Simulation summary

HSE06 predicts that O-vacancy defect near the interface of an amorphous Al2O3 film on amorphous SiO2 (0.9 Å into the amorphous SiO2 from interface 1, total charge 0, reaction: Si-Si + HF → Si-F + H-Si) (remark: one path at one site in one model; not checked against measurements) has an energy change from the isolated neutral site and gaseous HF to the initial state of -0.16 eV, an E_TS relative to neutral site + HF(g) of 1.78 eV and an energy of the reaction-path end point relative to the neutral site and HF at infinite separation of -0.08 eV.

harmonic transition-state theory on RPBE//rev-vdW-DF2 predicts that the reaction Ni(dmap)2* → Ni(dmap)* + dmap* on Al-terminated Ni2Al3(10-11) (dmap: 1-dimethylamino-2-propoxide) has a log10(k_f/s⁻¹) at 200 °C of 8.4, a log10(k_f/s⁻¹) at 300 °C of 9.2, a log10(k_f/s⁻¹) at 400 °C of 9.8, a log10(k_rev/s⁻¹) at 300 °C, per site at unit coverages of -1.4 and a log10 γ at 300 °C, γ = reaction probability per gas-surface collision of 0.0.

HSE06 gives diffusion of the pair of substitutional As and a vacancy on Si sites along the Σ9 (221)[1-10] symmetric tilt grain boundary in diamond-cubic Si (in the 0 charge state) (remark: not checked against measurements) a segregation energy with respect to the identical defect in bulk silicon (negative = favourable) of -0.49 eV.

optB88-vdW//rev-vdW-DF2 predicts that the dissociation of adsorbed Co(CH2CHCH2)(CO)3 into adsorbed Co(CH2CHCH)(CO)3 and H on Co(0001) (remark: the same calculation in rev-vdW-DF2 missed its lab check; a ligand is bound by another atom than usual; it probably has a faster way to split) has a transition-state energy relative to the adsorbed reactant of 0.56 eV.

LDA gives rocksalt MgO with 2 Mg replaced by Zn in a supercell of 16 formula units (one special quasirandom structure, stress-free) (remark: not checked against measurements) a formation energy from 0.875 MgO (rock salt) + 0.125 ZnO (wurtzite) of 21.8 meV per formula unit.

HSE06 on r2SCAN geometries predicts that an O atom (bonded to 1 In and 2 Ga; to 2 In and 2 Ga without the defect; 2.83 Å from the defect) at an O vacancy (charge +2; the missing O was bonded to 2 In and 1 Ga; nearest metals Ga at 2.6 Å, In at 2.6 Å, In at 2.8 Å, In at 3.2 Å and In at 3.4 Å) in amorphous In-Ga oxide (In:Ga = 2:1) (remark: such values missed their lab check; a learned potential made the glass; includes a lasting rearrangement of the glass) has a ¹⁷O quadrupole coupling C_Q (eQV_zz/h) of 5.69 MHz.

r2SCAN+rVV10 predicts that atomic N adsorbed on fluorinated hexagonal La2O3(0001), with 15.0 F per nm² (areal density of adsorbates: 0.83 nm⁻²) (remark: one of several forms of this termination; the surface is metastable, as it has a lower form; a bond of the surface opens) has a surface preparation energy (distortion to the adsorption geometry) of 1.80 eV, an interaction energy of the deformed adsorbate and surface of -3.78 eV, an E_ads,nl (nonlocal dispersion part of the adsorption energy) of -0.14 eV, a change in zero-point energy upon adsorption of 0.10 eV and a maximum adsorbate vibrational wavenumber (harmonic approximation) of 1166 cm^-1.

RPBE//rev-vdW-DF2 predicts that SiHF2(ads) → SiHF(ads) + F(ads) on clean Si-terminated ZrSi2(021), axes c < a < b (remark: not checked against measurements) has a reaction energy relative to isolated adsorbed species, without coadsorbate interactions of 0.01 eV.

harmonic transition-state theory on rev-vdW-DF2 predicts that Br–H bond scission in adsorbed HBr on Mo(321) with a Br precoverage of 7.2 × 10^14 cm⁻² (1.11 nm² of surface per periodic cell) (remark: this method missed its lab check on clean surfaces' barriers; the saddle is mainly another motion than the bond's breaking) has a log10(k_f/s⁻¹) at 200 °C of 12.0, a log10(k_f/s⁻¹) at 300 °C of 12.2, a log10(k_f/s⁻¹) at 400 °C of 12.3 and a log10(k_rev/s⁻¹) at 300 °C, per site at unit coverages of -5.3.

B3LYP-D4/C-PCM gives the first intermediate in the aqueous cleavage of the Si-O bond of SiF3-OTi(OH)3 (a cluster model of a silicate of Ti) by HF2⁻ (3 further explicit waters, etchant at 1 mol/L, associative path; at this point: adduct) a length of the Si–O bond to the leaving group of 1.644 Å.

DD-RSH-CAM predicts that interstitial Si in Al8SbAs7 [F-43m] (an ordered alloy) (remark: a lower state may be missing; this method missed its lab check) has a transition level (2+/0) above E_v of 1.18 eV and a transition level (2+/0) below E_c of 0.61 eV.

rev-vdW-DF2//r2SCAN+rVV10 gives the etch step (*Ge)SiBr3 + HF(g) + H2O(g) → *GeH + H2O(g) + SiBr3F(g) (HF breaking the last Si-Ge back bond, with H2O as the proton's relay) on Ge(111), with one H on each top Ge atom (1.25 nm² cell) (remark: r2SCAN+rVV10 missed its lab check on barriers; a higher saddle may lie on the way; the saddle covers only a later part of the step; the saddle covers only part of the step) a reverse activation energy relative to the adsorbed products of 1.78 eV.